DFT results

## Hg2Cd2SeSTe2 in Pmm2, no. 25, biaxially strained by -0.75% in the (010) plane
Stillinger-Weber (force field) results
mean atomic volume: 29.7 A^3/atom

## BiSb in P63/mmc, no. 194
PBE+D3(BJ) results
mean atomic volume: 32.2 A^3/atom

## Pt8GeSi7 in Pm, no. 6
GGA-PBEsol results
mean atomic volume: 15.1 A^3/atom

## LuAg2 in I4/mmm
GGA-PBE results
mean atomic volume: 20.7 A^3/atom

## AlInCu in F-43m, no. 216
SevenNet-0 (machine-learned potential) results
mean atomic volume: 18.9 A^3/atom

## ReWS2Se2 in P-6m2, no. 187, biaxially strained by +1.6% in the (11-20) plane
PBE+D3(BJ) results
mean atomic volume: 18.6 A^3/atom

## Nb7HfN8 in P2/m, no. 10
PET-OMat-S (machine-learned potential) results
mean atomic volume: 11.2 A^3/atom

## Ni4HCl in P2/m, no. 10
PET-OMat-S (machine-learned potential) results
mean atomic volume: 12.1 A^3/atom